Calculated properties

1. Ga2S3 [P42nm]: HSEsol formation energy -0.7 eV per atom [lab value: Ga2S3 (Cc): formation enthalpy = -516.3 kJ/mol (298 K)]
2. tetragonal Ni<sub>2</sub>Te [P4/nmm, #129]: r2SCAN net magnetic moment 0.0 μB per atom
3. tetragonal AgInS<sub>4</sub>Zn<sub>2</sub> [I-4, #82]: HSE06 calculated least direct gap 2.10 eV, calculated band gap with spin-orbit coupling 2.10 eV [lab value: Ag0.5In0.5ZnS2 (alloy): optical gap = 1.95 eV (solid solution of ZnS and AgInS2)]
4. hexagonal Cl<sub>3</sub>La<sub>3</sub>O<sub>6</sub>W [P6<sub>3</sub>/m, #176], (10-10)-oriented surface: r2SCAN ionization potential 6.8 eV